Computed values

When tetragonal Sr2Mn4GeP3 in P4/mmm (double counting: fixed, kelvin: 600) is calculated with PBEsol+DMFT at 600 K with a fixed double counting, paramagnetic, the calculated paramagnetic-phase band gap from dynamical mean-field theory is 0.0 eV, the largest dynamically screened local magnetic moment along a single axis in the paramagnetic phase (DMFT) is 3.3 μB and the largest instantaneous local magnetic moment along one axis from DMFT is 3.54 μB. When AcCoO3 in Pm-3m (double counting: following, kelvin: 600) is calculated with PBEsol+DMFT at 600 K, paramagnetic, the calculated paramagnetic-phase band gap from dynamical mean-field theory is 0.0 eV, the largest dynamically screened local magnetic moment along a single axis in the paramagnetic phase (DMFT) is 1.7 μB and the largest instantaneous local magnetic moment along one axis from DMFT is 2.06 μB. We ran PBEsol+DMFT at 600 K with a fixed double counting, paramagnetic on rhombohedral MgMn4S8 in R-3m and found that its calculated paramagnetic-phase band gap from dynamical mean-field theory is 0.0 eV, its largest instantaneous local magnetic moment along one axis from DMFT is 4.38 μB and its largest dynamically screened local magnetic moment along a single axis in the paramagnetic phase (DMFT) is 4.3 μB. When LaMnGa3 in I-4m2 (double counting: fixed, kelvin: 600) is calculated with PBEsol+DMFT at 600 K with a fixed double counting, paramagnetic, the calculated paramagnetic-phase band gap from dynamical mean-field theory is 0.0 eV, the largest dynamically screened local magnetic moment along a single axis in the paramagnetic phase (DMFT) is 3.5 μB and the largest instantaneous local magnetic moment along one axis from DMFT is 3.68 μB. When rhombohedral CoNiH2 in R-3m (double counting: fixed, kelvin: 600) is calculated with PBEsol+DMFT at 600 K with a fixed double counting, paramagnetic, the calculated paramagnetic-phase band gap from dynamical mean-field theory is 0.0 eV, the m*/m_band (DMFT) is 1.9, the Sommerfeld constant per formula unit calculated within DMFT is 16.7 mJ/(mol K²), the largest dynamically screened local magnetic moment along a single axis in the paramagnetic phase (DMFT) is 0.6 μB and the largest instantaneous local magnetic moment along one axis from DMFT is 1.51 μB. We ran PBEsol+DMFT at 600 K, paramagnetic on orthorhombic LuFeO3 (double counting: following, kelvin: 600) and found that its calculated paramagnetic-phase band gap from dynamical mean-field theory is 3.3 eV, its largest dynamically screened local magnetic moment along a single axis in the paramagnetic phase (DMFT) is 4.7 μB and its largest instantaneous local magnetic moment along one axis from DMFT is 4.69 μB. When LuFeO3 (orthorhombic perovskite, Pnma) is measured, the optical gap is 2.06 eV (powder, direct-transition Tauc fit, UV-vis absorbance). When monoclinic VTeS in P2_1/m (double counting: fixed, kelvin: 600) is calculated with PBEsol+DMFT at 600 K with a fixed double counting, paramagnetic, the calculated paramagnetic-phase band gap from dynamical mean-field theory is 0.0 eV, the m*/m_band (DMFT) is 2.0, the Sommerfeld constant per formula unit calculated within DMFT is 14.1 mJ/(mol K²), the largest dynamically screened local magnetic moment along a single axis in the paramagnetic phase (DMFT) is 0.9 μB and the largest instantaneous local magnetic moment along one axis from DMFT is 2.01 μB. When monoclinic Fe2AsS3 in Pm (double counting: fixed, kelvin: 600) is calculated with PBEsol+DMFT at 600 K with a fixed double counting, paramagnetic, the calculated paramagnetic-phase band gap from dynamical mean-field theory is 0.0 eV, the m*/m_band (DMFT) is 2.0, the Sommerfeld constant per formula unit calculated within DMFT is 18.7 mJ/(mol K²), the largest dynamically screened local magnetic moment along a single axis in the paramagnetic phase (DMFT) is 0.7 μB and the largest instantaneous local magnetic moment along one axis from DMFT is 1.69 μB.